First-principles data

tetragonal Na<sub>2</sub>TcO<sub>4</sub>F (I4<sub>1</sub>/amd) by r2SCAN -> hole self-trapping energy 1.25 eV, depth of the self-trapped hole's level 2.51 eV